Nb$_{4}$Sr$_{3}$O$_{12}$ (Im-3), (211) facet, top layer O (out of SrNb$_{2}$O$_{2}$), then O (out of 3 O) and O and, on the other side, top layer 2 O (out of 3 O), then SrNb$_{2}$O (out of SrNb$_{2}$O$_{2}$) and 3 O; r2SCAN; averaged surface energy E$_{surf}$: 1.46 J m-2; mean tensile surface stress averaged over in-plane directions: 0.4 N/m
TiAlLa$_{3}$S$_{7}$ (P6$_{3}$), (10-11) facet, top layer half a plane of S, then S and, on the other side, top layer half a plane of S, then La; r2SCAN; averaged surface energy E$_{surf}$: 0.83 J m-2; mean tensile surface stress averaged over in-plane directions: 0.4 N/m
CoFe$_{3}$ (P4/mmm), (001) facet, top layer FeCo, then 2 Fe and, on the other side, top layer 2 Fe, then FeCo; r2SCAN; averaged surface energy E$_{surf}$: 2.76 J m-2; mean tensile surface stress averaged over in-plane directions: 2.5 N/m
Zn$_{5}$Te$_{4}$Se (P3m1), (10-10) facet, top layer Zn$_{5}$Te$_{5}$, then Zn$_{5}$Te$_{3}$Se$_{2}$ and, on the other side, top layer Zn$_{5}$Te$_{3}$Se$_{2}$, then Zn$_{5}$Te$_{5}$; r²SCAN+rVV10; averaged surface energy E$_{surf}$: 0.38 J m-2; mean tensile surface stress averaged over in-plane directions: 0.2 N/m
LaNiCuSi2 (P4/nmm), (001) surface, ending in Ni over 2 Si and, on the other side, ending in La over Si; r2SCAN; averaged surface energy E$_{surf}$: 1.72 J m-2; mean tensile surface stress averaged over in-plane directions: 1.1 N/m
Ga$_{2}$RuNi (P4/mmm), (100) facet, top layer NiGa, then RuGa and, on the other side, top layer RuGa, then NiGa; r2SCAN; averaged surface energy E$_{surf}$: 1.57 J m-2; mean tensile surface stress averaged over in-plane directions: 4.2 N/m
Sn$_{2}$CdBeAs$_{4}$ (I-42m), (110) facet, top layer BeCdAs$_{2}$, then As and, on the other side, top layer As, then 2 Sn; r²SCAN+rVV10; averaged surface energy E$_{surf}$: 0.95 J m-2; mean tensile surface stress averaged over in-plane directions: 0.6 N/m
Ga$_{4}$BaO$_{7}$ (P6$_{3}$/m), (0001) facet, top layer BaO, then Ga and, on the other side, top layer Ga, then 3 O; r2SCAN; averaged surface energy E$_{surf}$: 1.08 J m-2; energy of filled surface states above the top of the valence band: 0.31 eV; mean tensile surface stress averaged over in-plane directions: 0.8 N/m
Y2AuIn (P4/mmm), (100) surface, ending in 2 Y over AuIn and, on the other side, ending in AuIn over 2 Y; r2SCAN; averaged surface energy E$_{surf}$: 1.34 J m-2; mean tensile surface stress averaged over in-plane directions: 0.6 N/m
Sc$_{3}$SiSe$_{2}$ (C2/c), (110) facet, top layer Sc, then Se and, on the other side, top layer Se, then Sc; r2SCAN; averaged surface energy E$_{surf}$: 1.03 J m-2; mean tensile surface stress averaged over in-plane directions: 0.4 N/m
Sn$_{2}$ZnCdAs$_{4}$ (I-4), (101) facet, top layer half a plane of As, then Zn, As and Sn and, on the other side, top layer half a plane of As, then Cd; r²SCAN+rVV10; averaged surface energy E$_{surf}$: 0.77 J m-2; mean tensile surface stress averaged over in-plane directions: 0.9 N/m
AlZn$_{2}$AuSr (Imm2), (011) facet, top layer half a plane of Sr, then Al and, on the other side, top layer half a plane of Sr, then Zn; r2SCAN; averaged surface energy E$_{surf}$: 1.05 J m-2; mean tensile surface stress averaged over in-plane directions: 0.2 N/m
HgCu$_{2}$SiTe$_{3}$S (Cm), (110) facet, top layer half a plane of Hg, then Te; r²SCAN+rVV10; averaged surface energy E$_{surf}$: 0.48 J m-2; mean tensile surface stress averaged over in-plane directions: 0.2 N/m
Cu$_{2}$BiYO$_{2}$S$_{2}$ (P4mm), (101) facet, top layer Y, then CuO and, on the other side, top layer Bi, then CuO; r2SCAN; averaged surface energy E$_{surf}$: 0.83 J m-2; mean tensile surface stress averaged over in-plane directions: 0.7 N/m
beta-PaH$_{3}$, (210) facet, top layer 2 H, then PaH$_{2}$ and, on the other side, top layer H, then 4 H; r2SCAN; averaged surface energy E$_{surf}$: 1.20 J m-2; mean tensile surface stress averaged over in-plane directions: 0.9 N/m
In$_{2}$CuAgS$_{4}$ (I-42m), (001) facet, top layer half a plane of AgCu, then 2 S; r2SCAN; averaged surface energy E$_{surf}$: 0.46 J m-2; mean tensile surface stress averaged over in-plane directions: -0.2 N/m
HoFe4Al8 (I4/mmm), (110) surface, ending in 2 Fe over 2 Al and, on the other side, ending in 2 Al over 2 Al and HoFe2; r2SCAN; averaged surface energy E$_{surf}$: 2.00 J m-2; mean tensile surface stress averaged over in-plane directions: 0.9 N/m
MnCuO$_{3}$F (Imma), (011) facet, top layer half a plane of F, then 2 O and, on the other side, top layer half a plane of F, then O; r2SCAN; averaged surface energy E$_{surf}$: 1.28 J m-2; mean tensile surface stress averaged over in-plane directions: 1.1 N/m
Ca4ScZn5 (P4/mmm), (100) surface, ending in 3 Zn (out of 5 Zn) over Ca4Sc and, on the other side, ending in 2 Zn (out of 5 Zn) over Ca4Sc; r2SCAN; averaged surface energy E$_{surf}$: 1.09 J m-2; mean tensile surface stress averaged over in-plane directions: 0.1 N/m
Mg$_{17}$Y$_{2}$ (R-3m), (0001) facet, top layer 3 Mg, then 3 Mg and 3 Mg and, on the other side, top layer Mg, then Y$_{2}$Mg$_{6}$; r2SCAN; averaged surface energy E$_{surf}$: 0.79 J m-2; mean tensile surface stress averaged over in-plane directions: 1.6 N/m
Pd$_{5}$Y$_{2}$Si$_{2}$ (P4/mmm), (101) facet, top layer YPd, then Pd and, on the other side, top layer Pd, then Pd and Si; r2SCAN; averaged surface energy E$_{surf}$: 1.76 J m-2; mean tensile surface stress averaged over in-plane directions: 0.8 N/m
Ba4MnSn3O12 (Im-3m), (110) surface, ending in half a plane of O over Ba2MnSnO2 and, on the other side, ending in half a plane of O over Ba2Sn2O2; r²SCAN+U; averaged surface energy E$_{surf}$: 1.40 J m-2; energy of filled surface states above the top of the valence band: 0.43 eV; mean tensile surface stress averaged over in-plane directions: 0.0 N/m
TiGeO$_{4}$ (I-4m2), (101) facet, top layer O, then Ti and, on the other side, top layer O, then Ge; r2SCAN; averaged surface energy E$_{surf}$: 0.88 J m-2; energy of filled surface states above the top of the valence band: 0.15 eV; mean tensile surface stress averaged over in-plane directions: 0.2 N/m
Ni3PtSi4 (P21/m), (100) surface, ending in half a plane of Si over 2 Si and, on the other side, ending in half a plane of Si over Si and Ni2Pt2; r2SCAN; averaged surface energy E$_{surf}$: 2.15 J m-2; mean tensile surface stress averaged over in-plane directions: 2.5 N/m
GaIn$_{3}$N$_{4}$ (Cm), (11-1) facet, top layer InGaN$_{2}$, then In$_{2}$N$_{2}$ and, on the other side, top layer In$_{2}$N$_{2}$, then InGaN$_{2}$; r2SCAN; averaged surface energy E$_{surf}$: 1.42 J m-2; energy of filled surface states above the top of the valence band: 0.14 eV; mean tensile surface stress averaged over in-plane directions: -0.9 N/m
AlVMn$_{2}$ (Fm-3m), (100) facet, top layer VAl, then 2 Mn and, on the other side, top layer 2 Mn, then VAl; r2SCAN; averaged surface energy E$_{surf}$: 1.93 J m-2; mean tensile surface stress averaged over in-plane directions: 1.8 N/m
Mo$_{6}$LaSe$_{4}$S$_{4}$ (P1), (010) facet, top layer half a plane of La, then S and, on the other side, top layer half a plane of La, then Se; r2SCAN; averaged surface energy E$_{surf}$: 0.66 J m-2; mean tensile surface stress averaged over in-plane directions: -1.2 N/m
Fe13Ge3 (Pm-3m), (111) surface, ending in Fe (out of 4 Fe) over 3 Fe (out of 4 Fe) and FeGe3 and, on the other side, ending in Fe (out of 4 Fe) over 3 Fe (out of 4 Fe) and 4 Fe; r2SCAN; averaged surface energy E$_{surf}$: 2.14 J m-2; mean tensile surface stress averaged over in-plane directions: 1.1 N/m
Ga$_{12}$NiLa$_{2}$ (P4/nbm), (100) facet, top layer 4 Ga, then 2 Ga and, on the other side, top layer 2 Ga, then La$_{2}$NiGa$_{4}$; r2SCAN; averaged surface energy E$_{surf}$: 1.04 J m-2; mean tensile surface stress averaged over in-plane directions: 1.0 N/m
ZnNiGd (P-62m), (0001) facet, top layer Ni$_{2}$Zn$_{3}$, then Gd$_{3}$Ni and, on the other side, top layer Gd$_{3}$Ni, then Ni$_{2}$Zn$_{3}$; r2SCAN; averaged surface energy E$_{surf}$: 1.39 J m-2; mean tensile surface stress averaged over in-plane directions: 0.9 N/m
Ir$_{2}$Fe (Cmcm), (010) facet, top layer Fe, then Ir and, on the other side, top layer Ir, then Ir; r2SCAN; averaged surface energy E$_{surf}$: 2.15 J m-2; mean tensile surface stress averaged over in-plane directions: 2.0 N/m
NiW$_{3}$B$_{3}$ (Cmcm), (001) facet, top layer Ni, then WB and, on the other side, top layer WB, then WB and WB; r2SCAN; averaged surface energy E$_{surf}$: 3.61 J m-2; mean tensile surface stress averaged over in-plane directions: 3.6 N/m